Simulation summary

4H-SiC(0001), with one H on each top Si atom, recoil ejection of SiH from the surface, kick 50° from the outward normal at a random open azimuth to the group SiH as a whole, which has 3 Si-C bonds to the surface and whose Si lies 1.49 Å below the highest atom, 0.98 nm² cell at 0 K, one trajectory after a recoil of 14.91 eV by r2SCAN molecular dynamics → force on SiH at 8.36 fs (positive back toward the surface) 2.46 eV/Å, force on SiH at 17.41 fs (positive back toward the surface) 3.95 eV/Å, force on SiH at 29.84 fs (positive back toward the surface) 1.44 eV/Å, force on SiH at 43.39 fs (positive back toward the surface) 1.13 eV/Å, force on SiH at 59.97 fs (positive back toward the surface) 0.30 eV/Å, force on SiH at 78.38 fs (positive back toward the surface) 1.12 eV/Å